Task: estimate the B3LYP-D4/C-PCM with 12 explicit outer waters result for aqueous [Al(C2HO4)(H2O)4]²⁺ (octahedral, singlet, ligand bound by 2 carboxyl O, protonated at carboxyl O; ligand, in any protonation state: oxalate).
Answer: Al–O(ligand carboxyl) bond distance (mean) 1.946 angstrom, mean Al–O(water) bond distance 1.889 angstrom, n_HB donated to outer-shell waters 9 and number of H-bonds accepted by the solute from the outer waters 2

Q: What does r2SCAN+rVV10 give for SiH₂I₂ on a Ge(100)-(2×1) slab whose dimer atoms each carry one Cl (coverage 0.78 per nm², intact) (remark: at best metastable, as a reacted form is lower in r2SCAN+rVV10)?
A: The adsorption-induced deformation energy of the surface is 0.01 eV, the adsorbate preparation energy is 0.00 eV, the ΔE_int of the deformed adsorbate and slab is -0.33 eV, the change in nonlocal dispersion energy on adsorption is -0.24 eV, the change in zero-point energy upon adsorption is 0.02 eV and the highest harmonic vibrational frequency of the adsorbate is 2278 cm⁻¹.